Calculated properties

NaGdGe38Se8S32 in P-1 / r²SCAN / volume per atom 21.8 Å³ per atom